Calculated properties

aluminum nitride, $\mathrm{Mg_{Al}}$–$\mathrm{Be_{Al}}$ center, C1-symmetric defect with net charge 0
functional: RPBE at r²SCAN's lattice
interatomic distance d_Be–N from the defect Be, averaged over 3 adjacent N atoms: 1.705 Å